Calculated properties

Task: estimate the r2SCAN+rVV10 result for tricarbonyl(trimethylenemethane)ruthenium adsorbed on a full inhibitor layer of (3-aminopropyl)triethoxysilane (bound by APTES → SiC9H22NO3* + ½ H2; 1.3 per nm²) on bare Ru(0001) slab (lateral cell area: 1.57 nm²) (remark: not checked against measurements; it binds more strongly between the inhibitors).
Answer: E_ads of the molecule (negative = bound) -0.61 eV

Task: estimate the optB88-vdW//r2SCAN+rVV10 result for MoCl5 adsorbed on a full inhibitor layer of trichloro(propyl)silane (bound by Si(nPr)Cl3 → SiC3H7Cl2* + Cl*; 1.7 per nm²) on bare TiN(100) slab (lateral cell area: 1.78 nm²) (remark: not checked against measurements).
Answer: E_ads of the molecule (negative = bound) -3.01 eV